Simulation summary

With r²SCAN+rVV10, we obtain for NiS6F2 (space group C2/m) an electron band mass of 1.40 mₑ.

With r2SCAN meta-GGA, we obtain for InO2H (space group Pnnm) an electron band mass of 0.27 mₑ.

Calculations on Ag4SiP8 (space group I41/a) with r2SCAN meta-GGA yield an electron band mass of 0.37 mₑ.

With r2SCAN meta-GGA, we obtain for MgZrO3 (space group R3c) an electron band mass of 2.10 mₑ.

Calculations on MoLiSb2O8 (space group Cmmm) with r²SCAN+U yield an electron band mass of 0.65 mₑ.

With r²SCAN+rVV10, we obtain for PtHBr (space group Ama2) an electron band mass of 1.00 mₑ.

Calculations on Ge2P2S6 (space group P21/c) with r2SCAN meta-GGA yield an electron band mass of 0.88 mₑ.

With r2SCAN meta-GGA, we obtain for Na2GeIr2S6 (space group C2/m) an electron band mass of 1.70 mₑ.

With r²SCAN+rVV10, we obtain for BiK4F (space group Cmcm) an electron band mass of 0.17 mₑ.

Calculations on NbAg3O4 (space group Pmn21) with r2SCAN meta-GGA yield an electron band mass of 1.50 mₑ.

With r²SCAN+rVV10, we obtain for MgCaTl2Cl6 (space group C2/m) an electron band mass of 0.51 mₑ.

With r²SCAN+U, we obtain for Na2MnF4 (space group Pbam) an electron band mass of 0.58 mₑ.

Calculations on Mo3Fe2Li2O12 (space group Pbcn) with r²SCAN+U yield an electron band mass of 11.00 mₑ.

Calculations on Ga2MgBiO6 (space group C2/c) with r2SCAN meta-GGA yield an electron band mass of 1.30 mₑ.

Calculations on UAg2Tl2S4 (space group C2/m) with r2SCAN meta-GGA yield an electron band mass of 3.00 mₑ.

With r²SCAN+rVV10, we obtain for C14H18CuIN4S2 (space group C2/c) an electron band mass of 17.00 mₑ.